Computed values

crystal	space group	theory	magnetic moment [μB/atom]
CrAg$_5$	Cmmm	r²SCAN	0.74